Br2Cl3F3 (Cm), -1.2% uniaxial strain along [010] / PBE+D3(BJ) / longest distance from Br to its first shell of neighbours 2.207 Å / mean transverse strain 0.060 %
Cs3Rb3O2Br2 (Fmmm), -1.5% biaxial strain in the (001) plane / DFT-PBE / longest distance from Br to its first shell of neighbours 4.100 Å / strain normal to the (001) plane 0.686 %